InBiS2 (P21/m) was studied in r2SCAN+rVV10, where its elastic stiffness C46 equals 5.1 GPa.
Within r2SCAN+U, NaNiF3 (Pnma) is found to have an elastic stiffness C44 of 30.9 GPa, an elastic stiffness C55 of 48.5 GPa and an elastic stiffness C66 of 39.0 GPa.
Within r2SCAN meta-GGA, Na3POS3 (Cmc21) is found to have an elastic stiffness C11 of 57.1 GPa, an elastic stiffness C12 of 14.5 GPa, an elastic stiffness C13 of 19.3 GPa, an elastic stiffness C22 of 55.3 GPa, an elastic stiffness C23 of 16.6 GPa and an elastic stiffness C33 of 56.2 GPa.
Within r2SCAN meta-GGA, Au6Zn2Al (C2/m) is found to have an elastic stiffness C46 of -13.6 GPa.
Within r2SCAN+U, Co2Ge3O8 (C2/m) is found to have an elastic stiffness C46 of -12.8 GPa.
MnV3(PO4)6 (P1) was studied in r2SCAN+U, where its elastic stiffness C45 equals 1.3 GPa, its elastic stiffness C46 equals -10.6 GPa and its elastic stiffness C56 equals -6.3 GPa.
Within r2SCAN+U, V5Ba5O14 (C2) is found to have an elastic stiffness C46 of -0.4 GPa.
La4Pd12Si (Im-3m) was studied in r2SCAN meta-GGA, where its elastic stiffness C11 equals 170 GPa, its elastic stiffness C12 equals 101 GPa and its elastic stiffness C44 equals 21.4 GPa.
Within r2SCAN meta-GGA, Mg2Te3O8 (C2/c) is found to have an elastic stiffness C11 of 97.1 GPa, an elastic stiffness C12 of 22.1 GPa, an elastic stiffness C13 of 30.8 GPa, an elastic stiffness C22 of 110 GPa, an elastic stiffness C23 of 14.9 GPa and an elastic stiffness C33 of 110 GPa.
Ga5Fe2Ti4 (P2/m) was studied in r2SCAN meta-GGA, where its elastic stiffness C44 equals 77.3 GPa, its elastic stiffness C55 equals 59.7 GPa, its elastic stiffness C66 equals 90.5 GPa, its elastic stiffness C15 equals -22.5 GPa, its elastic stiffness C25 equals 2.9 GPa and its elastic stiffness C35 equals 11.2 GPa.
AuBiO3 (Pbcm) was studied in r2SCAN meta-GGA, where its elastic stiffness C11 equals 80.8 GPa, its elastic stiffness C12 equals 65.8 GPa, its elastic stiffness C13 equals 73.2 GPa, its elastic stiffness C22 equals 135 GPa, its elastic stiffness C23 equals 77.3 GPa and its elastic stiffness C33 equals 251 GPa.
B2 BePd (Pm-3m) was studied in r2SCAN meta-GGA, where its elastic stiffness C11 equals 190 GPa, its elastic stiffness C12 equals 189 GPa and its elastic stiffness C44 equals 86.6 GPa.
CrMnCuO4 (Imma) was studied in r2SCAN+U, where its elastic stiffness C44 equals 85.1 GPa, its elastic stiffness C55 equals 83.4 GPa and its elastic stiffness C66 equals 46.7 GPa.
Within r2SCAN+rVV10, Sr2Te2S5 (P-1) is found to have an elastic stiffness C24 of 10.0 GPa, an elastic stiffness C25 of -5.4 GPa, an elastic stiffness C26 of 3.8 GPa, an elastic stiffness C34 of 9.9 GPa, an elastic stiffness C35 of -5.1 GPa and an elastic stiffness C36 of -0.5 GPa.
Within r2SCAN+U, szomolnokite (FeSO4·H2O) (C2/c) is found to have an elastic stiffness C11 of 127 GPa, an elastic stiffness C12 of 59.2 GPa, an elastic stiffness C13 of 35.1 GPa, an elastic stiffness C22 of 70.7 GPa, an elastic stiffness C23 of 25.7 GPa and an elastic stiffness C33 of 68.6 GPa.
Within r2SCAN+rVV10, C9H10ClNO2 (P-1) is found to have an elastic stiffness C45 of 0.5 GPa, an elastic stiffness C46 of 0.3 GPa and an elastic stiffness C56 of 2.7 GPa.